At the MACE-MPA-0 (machine-learned potential) level, ScIrRuB2 [I-4m2] shows a lowest Γ-point phonon frequency excluding acoustic modes (imaginary reported as negative) of 129.0 cm^-1.

At the MACE-MPA-0 (machine-learned potential) level, MoFe2Pt3 [P4/mmm] shows a lowest Γ-point phonon frequency excluding acoustic modes (imaginary reported as negative) of 64.96 cm^-1.

According to PET-MAD-S 1.6 (machine-learned potential), ZrTiIr [Imma] has a lowest Γ-point phonon frequency excluding acoustic modes (imaginary reported as negative) of 76.16 cm^-1.

At the rev-vdW-DF2 level, hexagonal Al2TeSe [P-6m2] shows a lowest Γ-point phonon frequency excluding acoustic modes (imaginary reported as negative) of 20.63 cm^-1.

According to PET-MAD-S 1.6 (machine-learned potential), rhombohedral silver copper chloride (Ag3CuCl8) [R-3m] has a lowest Γ-point phonon frequency excluding acoustic modes (imaginary reported as negative) of -55.16 cm^-1.

According to EAM (force field), tetragonal Pt-Ni-Co compound Pt5Ni4Co [P4/mmm] has a lowest Γ-point phonon frequency excluding acoustic modes (imaginary reported as negative) of 41.29 cm^-1.

At the MACE-MPA-0 (machine-learned potential) level, monoclinic hafnium tantalum titanium oxide (HfTa2TiO8) [P2/m] shows a lowest Γ-point phonon frequency excluding acoustic modes (imaginary reported as negative) of 56.80 cm^-1.

At the PBEsol level, trigonal indium tin oxide (InSnO3) [P-31m] shows a lowest Γ-point phonon frequency excluding acoustic modes (imaginary reported as negative) of 96.49 cm^-1.

According to PET-MAD-S 1.6 (machine-learned potential), trigonal AlInB2P4 [P3m1] has a lowest Γ-point phonon frequency excluding acoustic modes (imaginary reported as negative) of 52.83 cm^-1.

According to SevenNet-0 (machine-learned potential), orthorhombic Ce2S2Cl5 [Cmmm] has a lowest Γ-point phonon frequency excluding acoustic modes (imaginary reported as negative) of 42.94 cm^-1.

At the HSE06+D3 level, hexagonal xenon (Xe) [P63/mmc] shows a lowest Γ-point phonon frequency excluding acoustic modes (imaginary reported as negative) of 12.28 cm^-1.

According to PBEsol, tetragonal Ba-Mg-Au compound Ba6MgAu [I4/mmm] has a lowest Γ-point phonon frequency excluding acoustic modes (imaginary reported as negative) of 27.93 cm^-1.

According to Stillinger-Weber (force field), trigonal Zn4Cd2S3Se3 [P3m1] has a lowest Γ-point phonon frequency excluding acoustic modes (imaginary reported as negative) of 41.36 cm^-1.

At the PET-OMat-S (machine-learned potential) level, hexagonal titanium indium carbide (TiIn3C3) [P63/mmc] shows a lowest Γ-point phonon frequency excluding acoustic modes (imaginary reported as negative) of -296.1 cm^-1.

According to PBEsol, monoclinic Al5P2As2Sb [C2] has a lowest Γ-point phonon frequency excluding acoustic modes (imaginary reported as negative) of 99.57 cm^-1, an ε∞ (isotropic average) of 9.749 and a zero-frequency electronic refractive index (directional average) of 3.122.

At the PET-OMat-S (machine-learned potential) level, tetragonal Al2Ni2PtIrTi2 [P-4m2] shows a lowest Γ-point phonon frequency excluding acoustic modes (imaginary reported as negative) of -36.16 cm^-1.

At the MACE-MPA-0 (machine-learned potential) level, rhombohedral PdSrSb2O6 [R3] shows a lowest Γ-point phonon frequency excluding acoustic modes (imaginary reported as negative) of 79.67 cm^-1.

At the PBEsol level, tetragonal Co-Cu compound Co4Cu3 [I4/mmm] shows a lowest Γ-point phonon frequency excluding acoustic modes (imaginary reported as negative) of 90.87 cm^-1.

According to PBEsol, tetragonal Mn2Zr2CSn2 [I4/mmm] has a lowest Γ-point phonon frequency excluding acoustic modes (imaginary reported as negative) of 86.75 cm^-1.

At the PET-MAD-S 1.6 (machine-learned potential) level, Ga4BPAs4 [Imm2] shows a lowest Γ-point phonon frequency excluding acoustic modes (imaginary reported as negative) of 68.89 cm^-1.

According to EAM (force field), tetragonal Ta-Mo compound Ta7Mo [I4/mmm] has a lowest Γ-point phonon frequency excluding acoustic modes (imaginary reported as negative) of 96.05 cm^-1.

At the SevenNet-0 (machine-learned potential) level, trigonal magnesium aluminum tin oxide (MgAl2SnO6) [P-3m1] shows a lowest Γ-point phonon frequency excluding acoustic modes (imaginary reported as negative) of 36.39 cm^-1.

According to MACE-MPA-0 (machine-learned potential), Ta5Mo2 [C2/m] has a lowest Γ-point phonon frequency excluding acoustic modes (imaginary reported as negative) of 90.41 cm^-1.

At the PET-OMat-S (machine-learned potential) level, orthorhombic cobalt cadmium copper silicide (Co6CdCu2Si3) [Cmmm] shows a lowest Γ-point phonon frequency excluding acoustic modes (imaginary reported as negative) of 119.5 cm^-1.